First-principles data

We ran HSE06 on monoclinic Se6 Sn2 Ti1 (space group C2/m, #12) (remark: doubtful) and found that its calculated lowest direct bandgap is 0.889 eV.